Simulation summary

HSE06 hybrid DFT gives Li3MnO2F2 in Cmmm a max abs(m) in Mn atomic spheres of 3.30 μB.